Calculated properties

* Rh3Pd2Pt4 (space group C2/m): DFT-r2SCAN net moment 0.61 μB per atom
* rhombohedral chromium(III) selenide (space group R-3, #148): DFT-r2SCAN net moment 1.20 μB per atom